Calculated properties

According to HSE06, as a correction to r²SCAN, the (010) surface of Ba2Ta2O7 (Cmcm) (atoms: as cut) has an ionisation energy by HSE06 of 5.39 eV and an electron affinity by HSE06 of 0.89 eV.
At the r2SCAN meta-GGA level, Mn2Rh3Bi (P-3m1) shows a formation energy of -0.3 eV per atom.
Experimentally, BaCu2S2 (Pnma) has a band gap of 2.3 eV (α). At the HSE06 hybrid DFT level, BaCu2S2 (Pnma) shows a theoretical band gap of 2.1 eV.
According to the study of doping limits (r²SCAN+rVV10, against HSE06's band edges), Li2ZnSe2 (Pmn2_1) has a p-type doping limit above the valence-band top of 0.52 eV, a n-type doping limit below the conduction-band bottom of 1.10 eV and a lower doping limit of 0.52 eV.
According to RPBE, the (100) facet of MnAuTe4 (P2/m) (slab: large) (remark: relaxed again to a c axis 9% longer than its try's) has an adsorption energy of H by RPBE of 0.30 eV, an adsorption energy of CO by RPBE of -0.01 eV and an adsorption energy of H less that of CO by RPBE of 0.31 eV.
According to r2SCAN meta-GGA, wurtzite InN (P63mc) has a magnetic moment of 0.0 μB per atom.
According to HSE06 hybrid DFT, MgZnGa2S5 (P3m1) has a theoretical least direct gap of 0.36 eV, a density of 3.38 g/cm³ and an energy above competing phases of 79 meV/atom.
According to B3LYP, TlRh15(BO3)16 (R-3) has a theoretical band gap with spin-orbit coupling of 3.24 eV, a density of 5.96 g/cm³ and an energy above competing phases of 15 meV/atom.
According to r²SCAN+rVV10, ScAl2Se4 (R-3m) (no spin) has a formation energy of -1.2 eV per atom.
According to HSE06+D3, ordered Ba0.75Ca0.25P2F12 (Fmm2) has a density of 3.02 g/cm³.
According to r2SCAN meta-GGA, the (13-41) facet of Na12BiNb3O16 (R3m) has a surface energy of 0.8 J/m².
According to RPA, on RPBE's structures, the (010) facet of TaNiPd4Au4 (Cmmm) (sites: 2) has an adsorption energy of CO in the RPA of -0.42 eV.
According to r2SCAN meta-GGA, NaLa12Sn2VO24 (R3) has a volume of 17 Å³ per atom.
At the r2SCAN meta-GGA level, NaScZr2B5 (P-3m1) shows a volume of 13 Å³ per atom.
According to r2SCAN meta-GGA, MgBeF4 (I4_1/a) has a formation energy of -3.6 eV per atom.
According to r2SCAN meta-GGA, RuNbO4 (I4_1md) has a largest atomic moment of 0.59 μB, a magnetisation of 0.17 T, a size of the spin polarisation at Fermi level of 100 % and a lead of parallel spins over the best other order of 4.2 meV per magnetic atom.
At the r²SCAN+rVV10 level, the (110) surface of Cu4Ga3AlTe8 (P-4) shows a surface energy of 0.5 J/m².
According to r2SCAN meta-GGA, ZrPtGa2 (Cmcm) has a density of 10.52 g/cm³, an energy above competing phases of 1 meV/atom, a cohesive energy of 5.12 eV/atom and a states at Fermi level of 0.33 per eV per atom.
According to r2SCAN meta-GGA, LaBiMg6O9 (P2_1/m) has a magnetic moment of 0.0 μB per atom.
According to r2SCAN meta-GGA, the (101) facet of CuSi2P3 (Cc) has a surface energy of 0.9 J/m².
At the r²SCAN+rVV10 level, Bi2MgTe4 (Fd-3m) shows a formation energy of -0.4 eV per atom.
According to r2SCAN meta-GGA, AgHg2InS4 (I-42m) has a volume of 25 Å³ per atom.
According to HSE06 hybrid DFT, Cu2ZnHfS4 (I-42m) has a theoretical least direct gap of 2.39 eV, a density of 5.12 g/cm³ and an energy above competing phases of 80 meV/atom.
According to r2SCAN meta-GGA, Va_{N}^{×} in ScTiN (Cmmm) has a change of the net moment by a vacancy of 0.00 μB.
At the r²SCAN+rVV10 level, ordered In0.5GaAl0.5O3 (Pna2_1) shows a formation energy of -2.3 eV per atom.
At the r2SCAN meta-GGA level, BaCu2Te2 (I4/mmm) shows a density of 6.67 g/cm³ and a cohesive energy of 3.69 eV/atom.
At the r²SCAN+U+rVV10 level, the (100) surface of Cu11O12 (C2/m) shows a work function of 6.6 eV.
According to r2SCAN meta-GGA, Sc4TaC3SBr (R3m) has a shear modulus of 95 GPa and a Young's modulus of 230 GPa.
At the r2SCAN meta-GGA level, PtCu3 (I4_132) shows a volume of 13 Å³ per atom.
According to r2SCAN meta-GGA, Zr3C2Bi3 (C2/m) has a magnetic moment of 0.0 μB per atom.
According to r²SCAN+rVV10, Mg2Hg8SeS9 (P-4m2) has a magnetic moment of 0.0 μB per atom.
According to r2SCAN meta-GGA, the (112) facet of V5B6 (I4_1/amd) has a work function of 4.6 eV.